{"formula": "3.0×10²¹ cm⁻³ Sb-doped SiC (polytype 4H, P63mc, Si-site dopant fraction 6.25%)", "case": "periodic supercell, dopant charge state q = 0, k site next to 4 C, undoped r2SCAN cell parameters, site point group 3m, SOC not included", "xc": "LAK on r2SCAN geometries", "remark": "the same calculation in HSE06 missed its lab check; another form is close in energy, and other methods may prefer it", "theoretical ΔEg (undoped host, same electron density, jellium background) [eV]": -0.080, "optical effective mass of the undoped host with the same number of electrons added in a jellium background [mₑ]": 0.517, "unscreened Drude plasma energy with the dopants replaced by jellium at the same free-electron density [eV]": 2.84}
{"formula": "GaN (P63mc) with Si on 6.25% of the Ga sites (2.7×10²¹ cm⁻³)", "case": "periodic array of neutral dopants, at the undoped r2SCAN lattice, no spin-orbit coupling", "xc": "DFT (r2SCAN)", "remark": "the same calculation in HSE06 missed its lab check", "theoretical ΔEg (undoped host, same electron density, jellium background) [eV]": -0.053, "absorption-edge upshift ΔE (undoped host + jellium, same electron concentration n) [eV]": 2.169, "optical effective mass of the undoped host with the same number of electrons added in a jellium background [mₑ]": 0.637, "unscreened Drude plasma energy with the dopants replaced by jellium at the same free-electron density [eV]": 2.44}
{"formula": "GaN:Se (P63mc, [Se] = 1.2×10²¹ cm⁻³, 2.78% of N sites)", "case": "periodically repeated neutral dopants, lattice constants fixed at the undoped r2SCAN values, no SOC", "xc": "HSE06 on r2SCAN geometries", "remark": "this method missed its lab check", "theoretical ΔEg (undoped host, same electron density, jellium background) [eV]": -0.132, "absorption-edge upshift ΔE (undoped host + jellium, same electron concentration n) [eV]": 1.437, "optical effective mass of the undoped host with the same number of electrons added in a jellium background [mₑ]": 0.436, "unscreened Drude plasma energy with the dopants replaced by jellium at the same free-electron density [eV]": 1.96}
{"formula": "Ge-site-doped SiGe (F-43m) with 8.7×10²⁰ Ga atoms per cm³ (3.7% of that sublattice)", "case": "non-SOC calculation, ordered alloy host at its undoped r2SCAN lattice constants, periodic neutral impurity array", "xc": "LAK on r2SCAN geometries", "remark": "the same calculation in HSE06 missed its lab check", "theoretical hole-induced band gap change in the pristine host (jellium model, equal carrier density) [eV]": 0.018, "conductivity effective mass of the undoped host with an equal hole concentration in jellium [mₑ]": 0.343, "unscreened plasma energy of the pristine host with as many holes and a uniform compensating background charge [eV]": 1.87}
{"formula": "β-Ga2O3 (C2/m) with Ta on 4.17% of the Ga sites (1.6×10²¹ cm⁻³)", "case": "periodic array of neutral dopants, site beside 6 O, at the undoped r2SCAN lattice, no spin-orbit coupling", "xc": "DFT (r2SCAN)", "remark": "the same calculation in HSE06 missed its lab check", "theoretical ΔEg (undoped host, same electron density, jellium background) [eV]": -0.020, "absorption-edge upshift ΔE (undoped host + jellium, same electron concentration n) [eV]": 1.356, "optical effective mass of the undoped host with the same number of electrons added in a jellium background [mₑ]": 0.483, "unscreened Drude plasma energy with the dopants replaced by jellium at the same free-electron density [eV]": 2.13}
{"formula": "O-site-doped In2O3 (Ia-3) with [H]/([H] + [O]) = 2.08% (9.5×10²⁰ cm⁻³)", "case": "periodically repeated neutral dopants, lattice constants fixed at the undoped r2SCAN values, no SOC", "xc": "TASK on r2SCAN geometries", "remark": "the same calculation in HSE06 missed its lab check", "theoretical ΔEg (undoped host, same electron density, jellium background) [eV]": -0.053, "absorption-edge upshift ΔE (undoped host + jellium, same electron concentration n) [eV]": 1.084, "optical effective mass of the undoped host with the same number of electrons added in a jellium background [mₑ]": 0.395, "unscreened Drude plasma energy with the dopants replaced by jellium at the same free-electron density [eV]": 1.83}
{"formula": "GaN:O (P6_3mc, N_O = 9.2×10²⁰ cm⁻³, substitutional on 2.08% of the N sublattice)", "case": "periodically repeated neutral dopants, lattice constants fixed at the undoped r2SCAN values, no SOC", "xc": "DFT (r2SCAN)", "remark": "the same calculation in HSE06 missed its lab check", "theoretical ΔEg (undoped host, same electron density, jellium background) [eV]": -0.017, "absorption-edge upshift ΔE (undoped host + jellium, same electron concentration n) [eV]": 1.316, "optical effective mass of the undoped host with the same number of electrons added in a jellium background [mₑ]": 0.419, "unscreened Drude plasma energy with the dopants replaced by jellium at the same free-electron density [eV]": 1.73}
{"formula": "Ge-site-doped SiGe (F-43m) with 3.7×10²⁰ Ga atoms per cm³ (1.56% of that sublattice)", "case": "non-SOC calculation, ordered alloy host at its undoped r2SCAN lattice constants, periodic neutral impurity array", "xc": "TASK on r2SCAN geometries", "remark": "the same calculation in HSE06 missed its lab check", "theoretical hole-induced band gap change in the pristine host (jellium model, equal carrier density) [eV]": 0.009, "conductivity effective mass of the undoped host with an equal hole concentration in jellium [mₑ]": 0.273, "unscreened plasma energy of the pristine host with as many holes and a uniform compensating background charge [eV]": 1.36}
{"formula": "4H-SiC (P63mc) with Al on 1.56% of the Si sites (7.6×10²⁰ cm⁻³)", "case": "periodic array of neutral dopants, site beside 4 C (hexagonal), at the undoped r2SCAN lattice, site symmetry 3m, no spin-orbit coupling", "xc": "DFT (r2SCAN)", "remark": "the same calculation in HSE06 missed its lab check; another form is close in energy, and other methods may prefer it", "theoretical hole-induced band gap change in the pristine host (jellium model, equal carrier density) [eV]": 0.019, "conductivity effective mass of the undoped host with an equal hole concentration in jellium [mₑ]": 1.11, "unscreened plasma energy of the pristine host with as many holes and a uniform compensating background charge [eV]": 0.971}
{"formula": "Si3Ge in the P-4m2 structure with 1.56% substitution of Ge by Al (1.9×10²⁰ cm⁻³)", "case": "non-SOC calculation, ordered alloy host at its undoped r2SCAN lattice constants, periodic neutral impurity array", "xc": "LAK on r2SCAN geometries", "remark": "the same calculation in HSE06 missed its lab check", "theoretical hole-induced band gap change in the pristine host (jellium model, equal carrier density) [eV]": 0.004, "conductivity effective mass of the undoped host with an equal hole concentration in jellium [mₑ]": 0.329, "unscreened plasma energy of the pristine host with as many holes and a uniform compensating background charge [eV]": 0.889}
{"formula": "Si3Ge (space group P-4m2) with substitutional P occupying 3.12% of the Ge sublattice (3.8×10²⁰ atoms/cm³)", "case": "non-SOC calculation, ordered alloy host at its undoped r2SCAN lattice constants, periodic neutral impurity array", "xc": "TASK on r2SCAN geometries", "remark": "the same calculation in HSE06 missed its lab check", "theoretical ΔEg (undoped host, same electron density, jellium background) [eV]": -0.014}
{"formula": "InAs (F-43m) with Ge on 1.56% of the As sites (2.8×10²⁰ cm⁻³)", "case": "periodic array of neutral dopants, at the undoped r2SCAN+rVV10 lattice, no spin-orbit coupling", "xc": "DFT (r2SCAN)", "remark": "the same calculation in HSE06 missed its lab check", "theoretical hole-induced band gap change in the pristine host (jellium model, equal carrier density) [eV]": 0.005, "absorption-edge blueshift for the pristine host with as many holes and a uniform compensating background [eV]": 0.252, "conductivity effective mass of the undoped host with an equal hole concentration in jellium [mₑ]": 0.470, "unscreened plasma energy of the pristine host with as many holes and a uniform compensating background charge [eV]": 0.903}